Simulation summary

Within r2SCAN, D0a TaNi3 is found to have an imaginary dielectric function ε_2 (interband only) at 0.5 eV of 36, an imaginary dielectric function ε_2 (interband only) at 0.75 eV of 32, an imaginary dielectric function ε_2 (interband only) at 1 eV of 30, an imaginary dielectric function ε_2 (interband only) at 1.25 eV of 31, an imaginary dielectric function ε_2 (interband only) at 1.5 eV of 33 and an imaginary dielectric function ε_2 (interband only) at 2 eV of 27.
Within r2SCAN, Ti4Ru3Pt (Pmmm) is found to have a bare plasma frequency ω_pl of 3.93 eV, a Fermi velocity v_F (rms) of 3.21 ×10⁵ m/s, a bulk resistivity × electron mean free path of 11.6 ×10⁻¹⁶ Ω m², a smallest principal plasma frequency of 3.12 eV, a Drude plasma energy (maximum over directions) of 4.46 eV and a product of bulk resistivity and mean free path (ρ_0λ) along the optimal axis of 9.47 ×10⁻¹⁶ Ω m².
Within r2SCAN, ZnInGa (P4/nmm) is found to have a ΔH_f of 0.07 eV atom⁻¹.
Y3RhB7 (Cmcm) was studied in r2SCAN, where its electronic density of states at the Fermi level N(E_F) equals 0.22 per eV per atom.
CsCaPO4 (P21/m) was studied in r2SCAN shifted to the HSE06 gap, where its index of refraction for b-polarized light (589 nm) equals 1.62, its principal refractive index at 589 nm (axis inclined 35° to c) equals 1.63 and its refractive index for 589 nm light polarised at an angle of 17° to the a-axis equals 1.64.
Ta2MnB2 (Immm) was studied in r2SCAN, where its worst-axis ρ_0λ equals 22.9 ×10⁻¹⁶ Ω m².
TiCoCuZn (F-43m) was studied in r2SCAN, where its average Bader charge of Ti equals 1.35 e, its average Bader charge of Co equals -0.59 e, its average Bader charge of Cu equals -0.65 e and its average Bader charge of Zn equals -0.11 e.
Within r2SCAN, Mn5SiC (Cmcm) is found to have a shortest Mn–C bond length of 2.00 Å and a shortest Mn–Si bond length of 2.33 Å.
Within r2SCAN, recoil-free γ-ray resonance absorption by gold-197 in LaAu2Sn (Fm-3m) is found to have a quadrupole splitting (QS) at the Au site of 0.00 mm/s.
Within r2SCAN, BaLa4Mg5 (P4/mmm) is found to have an electronic density of states at the Fermi level N(E_F) of 0.93 per eV per atom.
Within r2SCAN+U shifted to the HSE06 gap, Mn3OF6 (P1) is found to have a principal refractive index at 589 nm (axis inclined 55° to c) of 1.92, a refractive index for 589 nm light polarised at an angle of 30° to the a-axis of 2.15 and a real part of the refractive index at 589 nm with the electric field 33° off the b axis of 2.34.
PbBeF4 (Pnma) was studied in r2SCAN, where its r²SCAN bandgap excluding SOC equals 5.85 eV.